Re2BrCl8 (C2/m) by DFT-HSE06 → calculated band-gap energy 0.00 eV
AgI6Tl5 (C2/m) by r2SCAN+rVV10 → thallium 6s occupation number per atom 2.0, occupied Tl 6s band center relative to the valence band maximum -4.22 eV, thallium 6p occupation number per atom 1.0, silver 4d occupation number per atom 9.9, occupied Ag 4d band center relative to the valence band maximum -2.69 eV, iodine 5p occupation number per atom 5.3
BiIn3Pd4Sr2 (P-4m2) by DFT-r2SCAN → unscreened Drude plasma energy 4.21 eV, lowest of the three principal unscreened plasma energies 2.65 eV, lowest plasmon energy 10.44 eV, localized surface plasmon resonance quality factor −ε1/ε2 at 633 nm 1.5, absorptance averaged over the solar spectrum in the opaque limit 30 %, VLT (10 nm film) 47 %
AgLa3Sn2 (Pnma) by DFT-r2SCAN → nearest-neighbour Ag–Sn distance 2.85 Å, nearest-neighbour La–Ag distance 3.25 Å, nearest-neighbour La–Sn distance 3.33 Å